Computed values

[r²SCAN+rVV10] Bi7Sb [No. 8]: calculated band gap with spin-orbit coupling = 0.00 eV
[HSE] Cu(NH3)2Cl2 [Cmcm]: calculated least direct gap = 3.45 eV